According to PBE, Ge3SSeTe (Cm, no. 8) ([010], [001] shear strain component = +6.75%) has an energy relative to the unstrained cell of 15.21 meV/atom and a shear stress of 2.923 GPa.